Simulation summary

At the r2SCAN+D3(BJ)-ATM level, a W-for-In substitution (WIn) in monoclinic In₂Si₂O₇ (C2/m, monoclinic) (1-in-6 replacement) shows a substitution energy E_sub of 2.21 eV.
According to PET-MAD-S 1.6 (machine-learned potential), a Bi-for-Ta substitution (BiTa) in hexagonal MoNb₂Ta₂P₅ (P6̄m2, hexagonal) (1-in-6 replacement) has a substitution energy E_sub of 4.96 eV.
At the r2SCAN+rVV10 level, a Mn-for-vanadium substitution (Mn_V) in tetragonal Sn₂VTa₅ (P4̄m2, tetragonal) (1-in-4 replacement) (remark: doubtful: the cells may be in different spin or electronic states, so their differences needn't come from the stated change) shows a substitution energy E_sub of -0.01 eV.
At the PET-OMat-S (machine-learned potential) level, a Ni-for-Fe substitution (NiFe) in tetragonal FeTa₄P (P4/mcc, tetragonal) (1-in-4 replacement) shows a substitution energy E_sub of -0.30 eV.
At the PBEsol level, a Ga-for-Si substitution (GaSi) (3-fold site) in monoclinic CuLa₂Si₂ (C2/m, monoclinic) (1-in-12 replacement) shows a substitution energy E_sub of 0.56 eV.
At the vdW-DF-cx level, a Cd-for-Mn substitution (CdMn) in orthorhombic MnLaO₃ (1-in-8 replacement) (remark: doubtful: it includes the strain energy of another functional's geometry) shows a substitution energy E_sub of 1.88 eV.
At the mBEEF level, a Hf-for-Nb substitution (HfNb) in tetragonal ordered Ta₀.₅Nb₀.₅Mo₃ (P4/mmm, tetragonal) (1-in-4 replacement) (remark: doubtful: it includes the strain energy of another functional's geometry) shows a substitution energy E_sub of 0.17 eV.
At the r2SCAN level, a Co-for-Pt substitution (CoPt) (next to 4 Cu and 8 Pt) in tetragonal CuPt₆W (P4/mmm, tetragonal) (1-in-24 replacement) (remark: doubtful) shows a substitution energy E_sub of 0.26 eV.
According to rev-vdW-DF2, a Sn-for-Ge substitution (SnGe) in rhombohedral CaGe₂P₂ (R3̄m, rhombohedral) (1-in-14 replacement) (remark: doubtful: it includes the strain energy of another functional's geometry) has a substitution energy E_sub of -0.09 eV.
At the r2SCAN level, Al substituting for Ga in TlGaF6 (R-3) (1 in 4) (remark: doubtful) shows a substitution energy E_sub of -3.75 eV.
According to r2SCAN+rVV10, an Ag-for-Cu substitution (AgCu) in auricupride (Cu₃Au) (1-in-24 replacement) has a substitution energy E_sub of 0.33 eV.
At the PBEsol level, a Cd-for-Zn substitution (CdZn) (site 2 of 3) in modified spinel Zn₂SiO₄ (1-in-8 replacement) shows a substitution energy E_sub of 1.02 eV.
According to HSE06, a Sb-for-Se substitution (SbSe) in tetragonal In₂CuAsSe₂ (I4̄m2, tetragonal) (1-in-10 replacement) has a substitution energy E_sub of 1.84 eV.
At the vdW-DF-cx level, Zn substituting for Cu in AgCu2Ga2 (P4/mbm) (1 in 12) (remark: doubtful: it includes the strain energy of another functional's geometry) shows a substitution energy E_sub of 0.45 eV.
According to HSE06, a Ge-for-As substitution (GeAs) (site 2 of 2) in monoclinic Ga₆P₃As₂Sb (Cm, monoclinic) (1-in-6 replacement) has a substitution energy E_sub of 1.53 eV.
According to optB86b-vdW, an Al-for-Zn substitution (AlZn) (site 1 of 2) in beta-ZnP₂ (P2₁/c, monoclinic) (1-in-8 replacement) (remark: doubtful: it includes the strain energy of another functional's geometry) has a substitution energy E_sub of 0.24 eV.